First-principles data

With r²SCAN, we obtain for HfRu3Al2 (P-3m1) an energy of formation of -0.8 eV/atom. Calculations on Ni2IrPt2AgAu (Cmmm) with r²SCAN+rVV10 yield an energy of formation of 0.0 eV/atom.